Simulation summary

At the r2SCAN+D3(BJ) level, TiSnTaS6 (P3m1) shows an elastic constant C33 of 40.48 GPa, an elastic constant C44 of 11.78 GPa and a Poisson's ratio (Hill average) of 0.229.